DFT results

- the reaction Al(CH3CH(CH2)CH3)(N(CH3)2)* → Al(N(CH3)2)* + CH3CH(CH2)CH3* on Al-terminated γ-TiAl(110): RPBE//rev-vdW-DF2 activation barrier from the adsorbed reactant 0.84 eV
- the reaction AlH(N(CH3)2)* → AlH* + N(CH3)2* on Al-terminated Al3Ta(110): r2SCAN+rVV10//rev-vdW-DF2 (remark: the same calculation in rev-vdW-DF2 missed its lab check) activation barrier from the adsorbed reactant 1.07 eV
- *SiCl3N(CH3)2 → *N(CH3)2 + *SiCl3 on the Si-terminated (111) facet of C54-TiSi2: rev-vdW-DF2 (remark: this method missed its lab check; only an estimate, as no saddle converged) activation barrier from the adsorbed reactant 1.24 eV, energy of the transition state relative to the gas-phase reactant 0.58 eV
- NH* + * → H* + N* on Al/Ir-terminated IrAl(110), with * a surface site: RPBE//rev-vdW-DF2 activation barrier from the adsorbed reactant 1.56 eV
- dissociation of adsorbed CH3NHC into adsorbed CH3NC and H on Cu(111): r2SCAN+rVV10//rev-vdW-DF2 (remark: the same calculation in rev-vdW-DF2 missed its lab check) activation barrier from the adsorbed reactant 1.43 eV
- the reaction SiBr2CH3* → CH3* + SiBr2* on Mo(110): r2SCAN+rVV10//rev-vdW-DF2 (remark: the same calculation in rev-vdW-DF2 missed its lab check; the path may rise further; only an estimate, as no saddle converged; further bonds break past the saddle) activation barrier from the adsorbed reactant 0.15 eV
- reaction AlH2(EtCp)* → AlH2* + (EtCp)* on Al/Co-terminated CoAl(110): optB88-vdW//rev-vdW-DF2 (remark: the same calculation in rev-vdW-DF2 missed its lab check; the saddle has no imaginary mode on a rigid slab) activation barrier from the adsorbed reactant 0.58 eV, energy of the transition state relative to the gas-phase reactant -3.06 eV
- dissociation of adsorbed C2H4 into 2 adsorbed CH2 on the Si-terminated NbSi2(10-12) surface: rev-vdW-DF2 (remark: this method missed its lab check) activation barrier from the adsorbed reactant 0.95 eV, energy of the transition state relative to the gas-phase reactant -0.21 eV
- dissociation of adsorbed Mo(NH)(PF3) into adsorbed MoN(PF3) and H on Mo/N-terminated β-Mo2N(001): RPBE//rev-vdW-DF2 (remark: the barrier may be far too high, as the path may not begin at the reactant's lowest pose) activation barrier from the adsorbed reactant 1.21 eV
- cleavage of fluorine from surface-bound AlCl3F, with AlCl3 and F both staying adsorbed, on RuAl(100) terminated by aluminum: r2SCAN+rVV10//rev-vdW-DF2 (remark: the same calculation in rev-vdW-DF2 missed its lab check) activation barrier from the adsorbed reactant 0.82 eV
- dissociation of adsorbed SiHCl3 into adsorbed SiHCl2 and Cl on W(110): RPBE//rev-vdW-DF2 (remark: it probably has a faster way to split; the saddle is mainly another motion than the bond's breaking; the reactant is unbound in this method, so this means little) activation barrier from the adsorbed reactant 0.13 eV
- the reaction HF* → F* + H* on Rh(111) precovered with 11.9 O per nm², 1.01 nm² cell: optB88-vdW//rev-vdW-DF2 (remark: the same calculation in rev-vdW-DF2 missed its lab check on clean surfaces' barriers) activation barrier from the adsorbed reactant 1.16 eV, reverse activation barrier from the separately adsorbed products 0.43 eV, energy of the transition state relative to the gas-phase reactant 0.92 eV, energy of the transition state less that on the clean surface, both relative to the gas 0.54 eV
- Ru(0001): cyclo[C(CH)CHCHCHCH]* → cyclo[C(C)CHCHCHCH]* + H*: rev-vdW-DF2 (remark: this method missed its lab check) activation barrier from the adsorbed reactant 0.37 eV
- H atom transfer from adsorbed CH3CH to the Si-terminated (112) surface of tetragonal WSi2, leaving CH2CH*: RPBE//rev-vdW-DF2 (remark: the surface itself rearranges) activation barrier from the adsorbed reactant 1.19 eV
- Co(0001): cyclo[CH2CH2CH2CH2CH2]* → cyclo[CH2CH2CH2CH2CH]* + H*: r2SCAN+rVV10//rev-vdW-DF2 (remark: the same calculation in rev-vdW-DF2 missed its lab check) activation barrier from the adsorbed reactant 0.91 eV, energy of the transition state relative to the gas-phase reactant 0.30 eV
- the reaction Ta(NH2)F4* → Ta(NH)F4* + H* on N-terminated ε-TaN(10-11): optB88-vdW//rev-vdW-DF2 (remark: the same calculation in rev-vdW-DF2 missed its lab check) activation barrier from the adsorbed reactant 1.45 eV
- CCCC_ads → 2 C2_ads on IrSi(011) (Si-term., b < a < c): rev-vdW-DF2 (remark: this method missed its lab check) activation barrier from the adsorbed reactant 1.52 eV
- reaction ring-C6* → chain-C6* on Al-terminated θ-CuAl2(001), chain-C6: a chain of bare carbon atoms, ring-C6: a ring of bare carbon atoms: optB88-vdW//rev-vdW-DF2 (remark: the same calculation in rev-vdW-DF2 missed its lab check; the surface itself rearranges) activation barrier from the adsorbed reactant 1.21 eV
- reaction Ir(EtCp)* → Ir(cyclo[C(CHCH3)CHCHCHCH])* + H* on Ir(111): RPBE//rev-vdW-DF2 activation barrier from the adsorbed reactant 0.95 eV
- dissociation of CH3C(CH)CH2* into CH3C(CH)CH* and H* on Si-terminated hexagonal MoSi2(10-11): r2SCAN+rVV10//rev-vdW-DF2 (remark: the same calculation in rev-vdW-DF2 missed its lab check) activation barrier from the adsorbed reactant 0.66 eV
- surface reaction CH3CH(CH3)CH3_ads → CH3C(CH3)CH3_ads + H_ads on HfN(100), Hf/N termination: optB88-vdW//rev-vdW-DF2 (remark: the same calculation in rev-vdW-DF2 missed its lab check; the program warned about an electronic state) activation barrier from the adsorbed reactant 1.45 eV, energy of the transition state relative to the gas-phase reactant 0.92 eV
- the reaction CH2NH* → CH2N* + H* on Co/Si-terminated CoSi(100): RPBE//rev-vdW-DF2 activation barrier from the adsorbed reactant 1.44 eV, energy of the transition state relative to the gas-phase reactant 0.21 eV
- scission of chemisorbed Ti(NH3) into adsorbed Ti and adsorbed NH3 on N/Ti-terminated TiN(100): rev-vdW-DF2 (remark: this method missed its lab check) activation barrier from the adsorbed reactant 0.59 eV
- reaction CO* → C* + O* on Si-terminated MnP-type RhSi(011) (axes b < a < c): optB88-vdW//rev-vdW-DF2 (remark: the same calculation in rev-vdW-DF2 missed its lab check; a much lower path may exist) activation barrier from the adsorbed reactant 2.41 eV, energy of the transition state relative to the gas-phase reactant 1.18 eV
- CH3N(CH)N(ads) → CH3NN(ads) + CH(ads) on Pt(111): rev-vdW-DF2 (remark: this method missed its lab check) activation barrier from the adsorbed reactant 0.77 eV
- the reaction SiH3F* → SiH2F* + H* on Ni-terminated δ-Ni2Si(100) (axes b < a < c): optB88-vdW//rev-vdW-DF2 (remark: the same calculation in rev-vdW-DF2 missed its lab check; it probably has a faster way to split) activation barrier from the adsorbed reactant 0.22 eV, energy of the transition state relative to the gas-phase reactant -1.42 eV
- SiCl3OC(CH3)(CHC(CH3)(O))(a) fragmentation to acac(a) + SiCl3(a) on (111)-oriented NiSi2 with a terminating layer of Si, acac: acetylacetonate: RPBE//rev-vdW-DF2 (remark: a lower, chelated state may have been missed; only an estimate, as no saddle converged) activation barrier from the adsorbed reactant 1.36 eV
- elementary step Ta(CH3NCH2)* → Ta* + CH3NCH2* on the Si-terminated TaSi2(10-12) slab: RPBE//rev-vdW-DF2 activation barrier from the adsorbed reactant 2.10 eV
- aluminum–ligand bond scission Al(N(CH3)2)(C2H5)* → Al(C2H5)* + N(CH3)2* on Al/Sc-terminated Al3Sc(111): optB88-vdW//rev-vdW-DF2 (remark: the same calculation in rev-vdW-DF2 missed its lab check; the saddle has no imaginary mode on a rigid slab) activation barrier from the adsorbed reactant 0.72 eV
- the reaction PH* → H* + P* on Si-terminated PtSi(011) (axes b < a < c): optB88-vdW//rev-vdW-DF2 (remark: the same calculation in rev-vdW-DF2 missed its lab check) activation barrier from the adsorbed reactant 0.61 eV
- decomposition of adsorbed SiI3N(C(CH3)(NCH3))(CH3) to adsorbed N,N'-dimethylacetamidinate and adsorbed SiI3 over the Ni/Si-terminated (111) surface of NiSi, Me-amd: N,N'-dimethylacetamidinate: RPBE//rev-vdW-DF2 (remark: a lower, chelated state may have been missed; a lower path, on which other bonds change too, may exist; only an estimate, as no saddle converged; the reactant is unbound in this method, so this means little) activation barrier from the adsorbed reactant 0.88 eV
- reaction iPr-amd* → CH3CH(CH3)NCCH3* + CH3CH(CH3)N* on Si-terminated CoSi2(111), iPr-amd: N,N'-diisopropylacetamidinate: optB88-vdW//rev-vdW-DF2 (remark: the same calculation in rev-vdW-DF2 missed its lab check) activation barrier from the adsorbed reactant 0.92 eV